{"compound": "V4SiTe8", "space_group": "#216", "method": "PBEsol+SOC", "total magnetic moment per atom [μB per atom]": 0.31}
{"compound": "LaYZnGa", "space_group": "#44", "method": "HISS+SOC", "calculated band gap [eV]": 0.00}
{"compound": "LaGaOTe2", "space_group": "Pca21", "method": "hybrid DFT (HSE06)", "formation energy from the elements [eV atom⁻¹]": -1.73}
{"compound": "AgInSn", "space_group": "#26", "method": "DFT (PBEsol)", "longitudinal wave velocity of the polycrystalline aggregate [km/s]": 3.317, "transverse acoustic velocity v_T in polycrystalline form [km/s]": 1.524, "θ_D from elastic constants [K]": 180.8}
{"compound": "NaCa2InCl6", "space_group": "#146", "method": "DFT (PBEsol)", "m_e* [m_e]": 0.85}
{"compound": "Ga7P3As4", "space_group": "#160", "method": "r2SCAN+rVV10", "calculated band gap [eV]": 1.26}
{"compound": "ScZr2HgN", "space_group": "P4/mmm", "method": "DFT (PBEsol)", "c33 [GPa]": 254.4, "c44 [GPa]": 87.17, "ν_VRH": 0.261, "longitudinal wave velocity of the polycrystalline aggregate [km/s]": 5.539, "transverse acoustic velocity v_T in polycrystalline form [km/s]": 3.150, "θ_D from elastic constants [K]": 402.9}
{"compound": "BaSBr", "space_group": "#71", "method": "HSE03", "calculated direct band gap [eV]": 3.205}